crystal & space group & theory & lowest optical phonon at the zone centre (negative if imaginary) [cm⁻¹] \\
\hline
tetragonal Sn$_2$AgRh$_2$ & P4/mbm & GGA-PBEsol & 34.39 \\